Q: What does r2SCAN+U give for F5Fe2KO in P4/mmm?
A: The highest magnetic moment on any atom is 3.91 μB, the μ0M is 0.00 T and the energy advantage of parallel spin alignment over the best alternative arrangement is -210 meV per magnetic atom.

Q: What does r2SCAN+rVV10 give for Al2CoS4 in I-4?
A: The highest magnetic moment on any atom is 2.36 μB, the μ0M is 0.00 T and the energy advantage of parallel spin alignment over the best alternative arrangement is -7.6 meV per magnetic atom.

Task: estimate the r²SCAN result for CaO5Ru in P21/c.
Answer: highest magnetic moment on any atom 0.64 μB, μ0M 0.00 T and energy advantage of parallel spin alignment over the best alternative arrangement -38 meV per magnetic atom

Q: What does r2SCAN+rVV10 give for O7Zr3 in P-1?
A: The highest magnetic moment on any atom is 0.57 μB, the μ0M is 0.00 T and the energy advantage of parallel spin alignment over the best alternative arrangement is -8 meV per magnetic atom.

Task: estimate the r²SCAN result for Ba2CrN4Sc in P-1 (remark: the magnetic order is undecided).
Answer: highest magnetic moment on any atom 0.17 μB, μ0M 0.02 T and unsigned degree of spin polarisation at EF 51 %

Q: What does r²SCAN give for CoFeNb2 in P2 (remark: the magnetic order is undecided)?
A: The highest magnetic moment on any atom is 3.08 μB, the μ0M is 0.92 T, the unsigned degree of spin polarisation at EF is 2 % and the energy advantage of parallel spin alignment over the best alternative arrangement is 0.0 meV per magnetic atom.

Q: What does HSE give for Ba4CoFeN4 in Cm (remark: the magnetic order is undecided)?
A: The highest magnetic moment on any atom is 2.91 μB, the μ0M is 0.00 T and the energy advantage of parallel spin alignment over the best alternative arrangement is -276 meV per magnetic atom.

Q: What does r2SCAN+rVV10 give for MgTeTi in P3m1?
A: The highest magnetic moment on any atom is 0.85 μB, the μ0M is 0.03 T and the unsigned degree of spin polarisation at EF is 22 %.

Q: What does r2SCAN+rVV10 give for GeO7Ru2 in P-1 (remark: the magnetic order is undecided)?
A: The highest magnetic moment on any atom is 1.00 μB, the μ0M is 0.24 T and the unsigned degree of spin polarisation at EF is 54 %.

Task: estimate the r²SCAN result for O6RuVY in P-1.
Answer: highest magnetic moment on any atom 0.99 μB, μ0M 0.01 T and unsigned degree of spin polarisation at EF 12 %

Task: estimate the r²SCAN result for AlO2Pt3 in P-3m1 (remark: the magnetic order is undecided).
Answer: highest magnetic moment on any atom 0.32 μB, μ0M 0.07 T, unsigned degree of spin polarisation at EF 20 % and energy advantage of parallel spin alignment over the best alternative arrangement 0.0 meV per magnetic atom

Q: What does r²SCAN give for GaHf2InMn6Zr2 in P2?
A: The highest magnetic moment on any atom is 3.41 μB, the μ0M is 0.00 T, the unsigned degree of spin polarisation at EF is 3 % and the energy advantage of parallel spin alignment over the best alternative arrangement is -49 meV per magnetic atom.